compound, space group, case, method, remark, result
rhombohedral manganese tin telluride MnSnTe2, "R-3m, rhombohedral", -, r2SCAN+rVV10, -, per-axis rms displacement of Mn atoms from equilibrium at 298 K 0.118 Å; per-axis rms displacement of Sn atoms from equilibrium at 298 K 0.115 Å; per-axis rms displacement of Te atoms from equilibrium at 298 K 0.103 Å
Y3Al, Pm-3m, Al 2p3/2 core level, HSE, -, XPS binding energy referenced to EF 72.13 eV
tetragonal silicon disulfide, -, -, r²SCAN, -, max. polar LO freq. 583 cm⁻¹
monoclinic GeO28S8Sr2, "P21/c, monoclinic", -, r²SCAN, -, αe 8.39; mean polar LO phonon energy 49 meV
niobium trisulfide-I, "P-1, triclinic", -, r2SCAN+rVV10, -, vibrational Helmholtz free energy at 50 K 50 meV atom⁻¹; vibrational Helmholtz free energy at 100 K 48 meV atom⁻¹; vibrational Helmholtz free energy at 200 K 36 meV atom⁻¹; vibrational Helmholtz free energy at 298 K 16 meV atom⁻¹; vibrational Helmholtz free energy at 600 K -86 meV atom⁻¹; vibrational Helmholtz free energy at 1000 K -279 meV atom⁻¹
tetragonal aluminum tin telluride Al2SnTe, "I-42d, tetragonal", for T = 300 K, r2SCAN+rVV10, -, a-axis κph within one 100 nm crystallite 7.1 W/mK; intragrain lattice thermal conductivity along b for a grain size of 100 nm 7.1 W/mK; c-axis lattice thermal conductivity of a single 100 nm grain 5.8 W/mK
monoclinic zirconium molybdenum oxide ZrMoO4, "C2/m, monoclinic", -, r2SCAN+U, -, per-axis rms displacement of Zr atoms from equilibrium at 298 K 0.069 Å; per-axis rms displacement of Mo atoms from equilibrium at 298 K 0.056 Å; per-axis rms displacement of O atoms from equilibrium at 298 K 0.077 Å
orthorhombic CrUO4 (chromium uranate), "Pbcn, orthorhombic", for T = 300 K, r2SCAN+U, -, 100 × F_cubic/F_harmonic at classical thermal displacements 14; 100 × τ_4ph⁻¹/τ_total⁻¹ for heat-carrying modes 2; off-diagonal contribution to lattice thermal conductivity in percent 2
rutile-type palladium(II) fluoride, -, for T = 300 K, r²SCAN, -, "phononic part of the thermal conductivity for heat flow along the crystallographic a axis 9.1 W/mK; κL,b 9.1 W/mK; κph ∥ c 14 W/mK"
tetragonal zinc gallium aluminum selenide ZnGaAlSe4, "I-4, tetragonal", -, r²SCAN, -, elastic tensor component C11 70.8 GPa; elastic tensor component C12 43.7 GPa; elastic tensor component C13 30.7 GPa; elastic tensor component C33 67.4 GPa; elastic tensor component C44 33.8 GPa; elastic tensor component C66 47.6 GPa
monoclinic manganese platinum sulfide Mn2PtS6, "C2/m, monoclinic", for T = 600 K, r2SCAN+rVV10, -, 100 × F_cubic/F_harmonic at classical thermal displacements 22; 100 × τ_4ph⁻¹/τ_total⁻¹ for heat-carrying modes 12; off-diagonal contribution to lattice thermal conductivity in percent 1
orthorhombic CaIrIn4 intermetallic, "Pmma, orthorhombic", holes, HSE06 with spin–orbit coupling, -, absolute Seebeck coefficient S(T = 300 K) at doping level N = 1e+18 cm⁻³ 1 uV/K; absolute Seebeck coefficient S(T = 300 K) at doping level N = 1e+19 cm⁻³ 1 uV/K; absolute Seebeck coefficient S(T = 300 K) at doping level N = 1e+20 cm⁻³ 1 uV/K; absolute Seebeck coefficient S(T = 300 K) at doping level N = 1e+21 cm⁻³ -1 uV/K
monoclinic InSTe, "P21/c, monoclinic", -, r2SCAN+rVV10, has imaginary modes, largest imaginary phonon frequency -22 cm⁻¹
C15b Laves phase CaMgNi4, -, -, r²SCAN, -, per-axis rms displacement of Ca atoms from equilibrium at 0 K 0.047 Å; per-axis rms displacement of Mg atoms from equilibrium at 0 K 0.059 Å; per-axis rms displacement of Ni atoms from equilibrium at 0 K 0.043 Å
rhombohedral lead nickel fluoride PbNiF6, "R-3, rhombohedral", for T = 300 K, r2SCAN+U, -, 100 × F_cubic/F_harmonic at classical thermal displacements 21; 100 × τ_4ph⁻¹/τ_total⁻¹ for heat-carrying modes 11; off-diagonal contribution to lattice thermal conductivity in percent 5
monoclinic barium calcium antimonide Ba2Ca3Sb4, "P21/c, monoclinic", -, r2SCAN+rVV10, without LO-TO splitting, maximum zone-center phonon frequency (no LO-TO splitting) 221 cm⁻¹